DFT results

We ran r2SCAN+rVV10 on Ca5Sb3 [P63/mcm] and found that its 450 nm reflectance is 39 %, its 550 nm reflectance is 40 %, its 633 nm reflectance is 36 % and its 650 nm reflectance is 36 %.
We ran DFT-r2SCAN on BiCu$_{2}$Pd$_{5}$Sr$_{2}$ [P4/mbm, no. 127] and found that its 450 nm reflectance is 51 %, its 550 nm reflectance is 54 %, its 633 nm reflectance is 55 % and its 650 nm reflectance is 55 %.
When L21 SnFeRh$_{2}$ is calculated with DFT-r2SCAN, the 450 nm reflectance is 52 %, the 550 nm reflectance is 52 %, the 633 nm reflectance is 55 % and the 650 nm reflectance is 55 %.
We ran DFT-r2SCAN on Y2PtGa3 [Fmmm] and found that its 450 nm reflectance is 41 %, its 550 nm reflectance is 49 %, its 633 nm reflectance is 53 % and its 650 nm reflectance is 53 %.